DFT results

At the r2SCAN level, Cr3Si-type Nb3Os shows a formation energy of -0.31 eV per atom.
At the r2SCAN level, NiFeF7 (space group P-1, triclinic) shows a formation energy of -2.03 eV per atom.
At the r2SCAN level, Mg2Hf5O12 (space group P-1, triclinic) shows a formation energy of -3.58 eV per atom.
According to r2SCAN, BaCo2Ga6Al3 (space group P6/mmm, hexagonal) has a formation energy of -0.39 eV per atom.
At the PBE level, Mn3Co3Si2 (space group Im-3m, cubic) shows a formation energy of -0.25 eV per atom.
At the r2SCAN level, Cs4AuCl3 (space group Pm-3m, cubic) shows a formation energy of -1.75 eV per atom.
According to r2SCAN, Mn2Ni4GaGe (space group P4/mmm, tetragonal) has a formation energy of -0.34 eV per atom.
At the r2SCAN+rVV10 level, Rb2NiP2 (space group Cmcm, orthorhombic) shows a formation energy of -0.33 eV per atom.
At the r2SCAN level, K3VO4 (potassium orthovanadate) (space group P-1, triclinic) shows a formation energy of -2.37 eV per atom.
According to PBE, KCu2NbSe4 (space group Ama2, orthorhombic) has a formation energy of -0.75 eV per atom.
According to r2SCAN+U+rVV10, Mn(HF2)2 (space group I4/mcm, tetragonal) has a formation energy of -2.19 eV per atom.
According to r2SCAN, NpAu2Ge2 (space group C2/m, monoclinic) has a formation energy of -0.43 eV per atom.
At the r2SCAN level, NaTlCl2 (space group R-3m) shows a formation energy of -1.62 eV per atom.
At the r2SCAN+U level, Sr2NiRuO6 (space group Fm-3m, cubic) shows a formation energy of -2.08 eV per atom.
According to r2SCAN, MgPt4Cd2Zn (space group P4/mmm, tetragonal) has a formation energy of -0.60 eV per atom.
At the r2SCAN+U level, Sr2La2CoW2O12 (space group R-3m, rhombohedral) shows a formation energy of -2.90 eV per atom.
At the r2SCAN+rVV10 level, NiSeO4 (nickel selenate) (space group Cmcm, orthorhombic) shows a formation energy of -0.93 eV per atom.
According to r2SCAN, Sr2Cu2MnO2Se2 (space group I4/mmm, tetragonal) has a formation energy of -1.68 eV per atom.
According to PBE, Ta4PtB2 (space group Cmmm, orthorhombic) has a formation energy of -0.54 eV per atom.
According to r2SCAN+rVV10, NbNi5Te2 (space group I4/mmm) has a formation energy of -0.23 eV per atom.
According to PBE, CoS2 (cobalt disulfide) (space group Pa-3, cubic) has a formation energy of -0.36 eV per atom. In experiments on CoS2 (Pa-3), the formation enthalpy is -140.2 kJ/mol, or -0.4844 eV/atom (cattierite, 298 K).
According to r2SCAN+rVV10, La(CN2)Cl (space group P21/m) has a formation energy of -1.53 eV per atom.
According to r2SCAN+rVV10, Sr2AsI (space group R-3m, rhombohedral) has a formation energy of -1.71 eV per atom.
According to r2SCAN+rVV10, CaAgP (space group P-62m, hexagonal) has a formation energy of -0.88 eV per atom.